crystal	symmetry	case	method	remark	result	measured
Zr2V3Ir	P63/mmc, no. 194	neutral missing zirconium atom, 36-atom cell	v2-sregTM	-	electronic density of states near the Fermi level (within about 0.4 eV) 1.165 states/eV per atom	-
ZrSn3Se8	P-1, no. 2	chlorine substitutional on selenium (site 1 of 4), 1 in 16	HSE06 hybrid DFT	doubtful: it includes the strain energy of another functional's geometry	substitution energy -1.03 eV	-
LaBiPbSnO6	R3	-	DFT (PBEsol)	-	average electron effective mass 0.80 m0	-
MgIn2	P-62m, no. 189	-	PET-OMAD-S (machine-learned potential)	-	volume per atom 23.9 Å³/atom	-
UCuGa (10-10)	P63/mmc, no. 194	4.0 Å film	PET-OMat-S (machine-learned potential)	-	surface energy per unit area 1.33 J/m2	-
YHfIr2	P4/mmm, no. 123	titanium substitutional on hafnium, 1 in 8	GAM	-	substitution energy 0.49 eV	-
Ti2Rh	I4/mmm, no. 139	zinc substitutional on rhodium, 1 in 9	DFT-LDA	-	electronic density of states near the Fermi level (within about 0.4 eV) 0.629 states/eV per atom	-
Hf6NiTe2	P31m, no. 157	selenium substitutional on tellurium, 1 in 6	DFT (PBEsol)	-	substitution energy -0.57 eV	-
MnGa12 (0 0 1)	Im-3, no. 204	11.2 Å film	HSE06 hybrid DFT	doubtful: it includes the strain energy of another functional's geometry	surface energy per unit area 0.46 J/m2	-
B1 lead telluride (1 1 0)	-	11.4 Å film	r2SCAN meta-GGA	-	ionization potential (IP) 4.68 eV	PbTe (Fm-3m): ionisation energy 5 eV (photoemission threshold)
KSr2InBr6	R3	I substituting for Br (site 1 of 2), 1 in 18	HSE06 hybrid DFT	-	unit cell dimension a 8.167 Å; lattice parameter c 20.89 Å; ⟨dNN⟩ (dopant site, 4-fold coordination) 3.376 Å; change in cell volume per atom 1.191 %	-
FeF2	-	(001) film, about 10 Å thick, with Cl for the outermost F	DFT-LDA	-	conduction band minimum below the vacuum level 5.63 eV	-
CaRhGe3	I4mm, no. 107	zirconium substitutional on calcium, 1 in 5	r2SCAN meta-GGA	-	electronic density of states near the Fermi level (within about 0.4 eV) 0.305 states/eV per atom	-
Y2C3N6	C2/m, no. 12	-	HSE06 hybrid DFT	-	calculated largest energy gap near the Fermi level 3.606 eV; calculated energy gap between occupied and unoccupied states 3.606 eV	-
lithium permanganate (LiMnO4)	Cmcm, no. 63	neutral lithium self-interstitial, 48-atom cell	r2SCAN meta-GGA	-	maximum atomic displacement in the host lattice 0.094 Å	-
Hf6CoIn2	P-62m, no. 189	-	PET-OMat-S (machine-learned potential)	-	Voigt–Reuss–Hill shear modulus 50.35 GPa; Young's modulus E in the Hill approximation 129.8 GPa; single-crystal elastic constant C11 161.8 GPa; single-crystal elastic constant C12 82.05 GPa; single-crystal elastic constant C13 69.37 GPa; single-crystal elastic constant C33 159.7 GPa	-
Zr5C2N3 (1 1 0)	I4/mmm, no. 139	9.2 Å film	DFT-LDA	-	E_vac − EF 3.17 eV	-
TaWMoP3	R3, no. 146	vanadium substitutional on tantalum, 1 in 4	r2SCAN meta-GGA	-	electronic density of states near the Fermi level (within about 0.4 eV) 0.446 states/eV per atom	-
ordered InSbSe0.5Te2.5	Cm, no. 8	neutral tellurium-on-indium antisite (6-fold site), 30-atom cell, from the pure elements	rVV10	-	formation energy E_f 0.83 eV	-
Zr4CuC2	Cmcm, no. 63	-	MS1	-	electronic density of states near the Fermi level (within about 0.4 eV) 0.597 states/eV per atom	-
B3NPAs	Cm	(010) surface, 4.4 Å film	HSE06 hybrid DFT	-	ionization potential (IP) 5.62 eV	-
ordered Al0.25In0.75N	Pm-3m, no. 221	-	HSE06 hybrid DFT	-	mass density 7.636 g/cm^3; mean nearest-neighbour distance 2.265 Å; unit cell dimension a 4.530 Å; average nearest-neighbor distance around In (CN = 6) 2.265 Å; average nearest-neighbor distance around Al (CN = 6) 2.265 Å	-
Zr2AuAl2	C2/m, no. 12	palladium substitutional on gold, 25% Pd	rev-vdW-DF2	-	electronic density of states near the Fermi level (within about 0.4 eV) 0.682 states/eV per atom	-
GaAl4As4Sb	Cm	-	CAM-B3LYP	-	calculated E_gap 3.60 eV	-
LaNi6Ge4	P-6m2	Zn substituting for Ge (9-fold site), 1 in 12	optB88-vdW	doubtful: it includes the strain energy of another functional's geometry	substitution energy 0.68 eV	-
ordered InP0.625As0.375	Cm, no. 8	iron substitutional on indium (site 5 of 6), 1 in 16	r2SCAN meta-GGA	-	unit cell dimension a 11.89 Å; cell parameter along the b axis 8.421 Å; lattice parameter c 10.30 Å; ⟨dNN⟩ (dopant site, 4-fold coordination) 2.426 Å; change in cell volume per atom -1.535 %	-
NaLiReI6	P312, no. 149	-	DFT (PBEsol)	not the ground state	highest spin moment of any atom 2.512 μB	-
In4TeS3	Pm	neutral Te vacancy, 32-atom cell, from the pure elements	HSE06 hybrid DFT	doubtful: it includes the strain energy of another functional's geometry	formation energy E_f 1.43 eV	-
Ba3Zn4Ge2	C2/m	neutral Ba vacancy (site 2 of 2), 27-atom cell	DFT (PBEsol)	-	electronic density of states near the Fermi level (within about 0.4 eV) 0.579 states/eV per atom	-
K2BaCd2Te4	P-1	Hg substituting for Cd, 1 in 6	HSE06 hybrid DFT	-	calculated largest energy gap near the Fermi level 1.818 eV; calculated energy gap between occupied and unoccupied states 1.818 eV	-
NbIr2Cu (1 0 0)	I4/mmm, no. 139	7.9 Å film	r2SCAN+SOC	-	electronic density of states near the Fermi level (within about 0.2 eV) 0.757 states/eV per atom	-
Ga6N5Sb	Pm, no. 6	-	SOGGA	-	electronic density of states near the Fermi level (within about 0.4 eV) 0.121 states/eV per atom	-